| Formula | Symmetry | Case | Theory | Remark | Result |
|---|---|---|---|---|---|
| Sn6AuCo | R-3 | Al_Co, 1/4 substitution | r2SCAN | - | average DOS within approximately ±0.4 eV of the Fermi level 0.439 states/eV per atom |
| Cu2WTi3 | P4/mmm | - | r2SCAN | - | average DOS within approximately ±0.4 eV of the Fermi level 1.079 states/eV per atom |
| BiInSc4N2 | P-6m2 | (11-20) face, 6.6 Å thick film | HSE06 | doubtful: it includes the strain energy of another functional's geometry | surface energy σ 1.2 J/m2 |
| AgLaCs2I6 | P-3m1 | (10-10) face, 21.7 Å thick film | PBEsol+D3 | - | electron affinity χ 2.4 eV |
| BiCaBaBr | R-3m | Br_Bi^0, supercell of 32 atoms | r2SCAN | - | calculated widest band gap in the vicinity of the Fermi level 1.536 eV; calculated gap between the highest occupied and lowest unoccupied levels 0.000 eV |
| In2Sc3Se6 | C2/m | (010) face, 5.8 Å thick film | HSEsol | - | calculated band gap E_g 0.0 eV |
| ScLa2Te2S2 | I4/mmm | (100) face, 11.9 Å thick film | MACE-MPA-0 (machine-learned potential) | - | surface energy σ 0.4 J/m2 |
| PtSn2TiSe8 | P1 | V_Se^0 (site 3 of 8), 24 atoms per supercell, pure elements as reference | rVV10 | - | formation energy 1.0 eV |
| MoTaHf2Si2 | Pmc21 | (110) face, 9.7 Å thick film | rMS-RPBEl | - | average DOS within approximately ±0.2 eV of the Fermi level 0.624 states/eV per atom |
| GaAlFe6B | P-6 | - | MACE-MPA-0 (machine-learned potential) | - | V/N 11 Å³/atom |
| Rb3Mn2Br7 | I4/mmm | - | LDA | not the ground state | formation energy from the elements -1.6 eV/atom |
| YRh2Ga2 | P4/nmm | (100) surface, 6.3 Å film | HISS | - | calculated band gap E_g 0.0 eV |
| Fe8Si | I4/mmm | (100) face, 10.9 Å thick film | rMS-RPBEl | - | magnetic moment per atom 1.5 μB/atom |
| LiRuO3 | P21/m | (001) surface, 21.3 Å film | r2SCAN | - | vacuum work function 6.0 eV |
| Ga4Ir5Nb | P4/mmm | (110) face, 6.2 Å thick film | HSE06 | doubtful: it includes the strain energy of another functional's geometry | surface energy σ 2.1 J/m2 |
| RhIrLa2P2O2 | P-4m2 | V_O^0 (site 2 of 2), 32 atoms per supercell, pure elements as reference | HSE06 | doubtful: it includes the strain energy of another functional's geometry | formation energy 5.3 eV |
| In2Au2Mg3Ge2 | Cm | - | MACE-MPA-0 (machine-learned potential) | - | isotropic shear modulus μ (Hill approximation) 10.08 GPa; modulus of elasticity (Hill average) 28.35 GPa; Γ-point frequency of the computational cell's topmost phonon branch 218.0 cm-1; ν_VRH 0.406; speed of sound (longitudinal, polycrystalline) 2.968 km s⁻¹; polycrystalline transverse sound velocity 1.179 km s⁻¹ |
| SrAuBi | F-43m | (110) surface, 12.5 Å film | r2SCAN | - | calculated band gap E_g 0.3 eV |
| In4AgAu | P4/mmm | (101) face, 3.8 Å thick film | HSE06 | - | calculated band gap E_g 0.0 eV |
| Cu2La2O5 | Pbam | Co_Cu, 1/8 substitution | r2SCAN | - | lattice constant a 5.477 Å; cell parameter along the b axis 10.49 Å; c 3.892 Å; avg. dopant–NN distance (4 neighbors) 1.956 Å; ΔV/V (per-atom volumes) 0.524 % |
| barium nickelate | P63mc | Ta_Ni, 1/6 substitution | HSE06 | doubtful: it includes the strain energy of another functional's geometry | substitution energy -7.0 eV |
| Ti3Cu4Ge2 | P-62m | (10-10) surface, 10.6 Å film | HISS | doubtful: it includes the strain energy of another functional's geometry | surface energy σ 2.1 J/m2 |
| ordered In0.6Al0.4As0.8Sb0.2 | Imm2 | - | r2SCAN+D3(BJ) | - | V/N 27 Å³/atom |
| AcFBrI | R3m | - | TASK | doubtful | reciprocal of the direction-averaged inverse hole effective mass 1.145 m_e |